Calculated properties

C5H5NO3 in Pnma / rVV10 / minimum optical phonon frequency ω_min at the Γ point (imaginary modes negative): -50.70 1/cm
Ta2WS4Se2 in P3m1 / r2SCAN+rVV10 / DOS within ~0.2 eV of EF: 0.569 states/eV per atom
FePtPdMn in I-4m2 / LDA / DOS within ~0.2 eV of EF: 0.849 states/eV per atom / mean Fermi velocity ⟨vF⟩: 2.665 10⁵ m/s / electron spin polarization in an energy window around EF: 43.41 % / largest on-site spin moment: 3.236 μ_B
KNiSbBr2Cl4 in C2 / r2SCAN / magnetization M: 0.2 Bohr magnetons per atom